According to PBEsol, Zr2NbIr (Ama2) has a formation energy of -0.4 eV per atom.
According to MACE-MPA-0 (machine-learned potential), SnGe7Si4 (P1) (-1.6% isotropic strain within the (001) plane) has a volume of 23 Å³ per atom.
According to r2SCANh, ordered Ga0.75Al0.25Sb0.5As0.5 (Amm2) has a theoretical band gap of 0.8 eV.
At the PET-OMAD-S (machine-learned potential) level, ordered Cd0.25Zn0.75S0.75Te0.25 (Cm) shows a formation energy of -0.6 eV per atom.
According to WC, NbRuCu4 (F-43m) has a density of states within about 0.2 eV of the Fermi level of 0.607 states/eV per atom.
At the r²SCAN level, CeBr2I (Cmcm) (at the lattice parameters of AcBr2I) shows a largest spin moment on one atom of 1.021 μB.
At the PBEsol level, Hf2CoN (Cmcm) (remark: without LO-TO splitting) shows a highest zone-center phonon of 507 cm⁻¹.
At the PBEsol+SOC level, CeCuOTe (P4/nmm) shows a magnetic moment of 0.2 μB per atom.
At the HSE06 level, ordered Ba0.5Sr0.25Ca0.25O (P2/m) shows a theoretical band gap of 3.8 eV.
According to SevenNet-0 (machine-learned potential), Li7TaO6 (R3) (-0.75% isotropic strain within the (11-20) plane) has a volume of 9 Å³ per atom.
At the HSE06 level, HfZrGe2As2 (P4mm) shows an elastic constant C33 of 245.7 GPa, an elastic constant C44 of 51.12 GPa, a Poisson's ratio (Hill average) of 0.247, a longitudinal speed of sound in a polycrystal of 5.101 km/s, a transverse speed of sound in a polycrystal of 2.956 km/s and an elastic Debye temperature of 369.2 K.
According to optB86b-vdW, CuAl (P6/mmm) (on the lattice of NiAl) has a density of states within about 0.2 eV of the Fermi level of 0.273 states/eV per atom.
At the PBEsol+U level, SrLaPd2Sb2 (P-3m1) shows a density of states within about 0.2 eV of the Fermi level of 0.393 states/eV per atom.
At the PBEsol level, ordered Sn0.25Si0.75 (R-3m) (-1.5% isotropic strain within the (0001) plane) shows a lowest optical phonon at the zone centre (negative if imaginary) of 47.08 cm⁻¹.
At the AM05 level, Ru3CuAl2 (P3m1) (on the lattice of Ag3CuAl2) shows a density of states within about 0.2 eV of the Fermi level of 0.963 states/eV per atom.
According to LDA, NbPd (Pmma) has a volume of 15 Å³ per atom.
According to HISS, TiNb3S8 (C2/m) has a theoretical band gap of 0.0 eV.
At the PBEsol level, MnHfO3 (R-3) shows a transverse speed of sound in a polycrystal of 2.416 km/s and an elastic Debye temperature of 355.4 K.
According to PBEsol+DMFT, NiCoS2 (P-4m2) (uniaxially strained by +1.5% along [100]) has a largest lasting moment of a d shell in the paramagnet of 0.505 μB, a largest instantaneous moment of a d shell of 1.616 μB and a mass enhancement of the quasiparticles of 1.529.
At the r²SCAN level, CdHe2HfF6 (Fm-3m) (remark: doubtful) shows a hole mass (harmonic mean over directions) of 0.982 m_e.
At the LDA (VWN) level, Nb2W2CN3 (P3m1) shows a density of states within about 0.2 eV of the Fermi level of 0.261 states/eV per atom.
According to HSE06, Ta5W (P4/mmm) has a density of states within about 0.2 eV of the Fermi level of 0.901 states/eV per atom.
According to PBEsol, CuIn4AlTe8 (P-42m) has an elastic Debye temperature of 170.9 K.
According to r²SCAN, ordered Ag2Te0.75Se0.25 (P1) has a formation energy of -0.1 eV per atom.